Calculated properties

PBEsol predicts that Ni₈MoV (space group P4/m, #83) (+1.6% uniaxial strain along [100], other dimensions held) has a computed band gap of 0.00 eV.
r2SCAN predicts that CoAuO₂ (space group P6₃/mmc, #194) (-0.75% uniaxial strain along [0001]) has a computed band gap of 0.59 eV.
M08-SO predicts that Al₃Ga₂BAs₆ (space group Cm, #8) has a computed band gap of 3.31 eV.
HSE06 predicts that Mg2B3 (space group C2/m) has a computed band gap of 0.00 eV.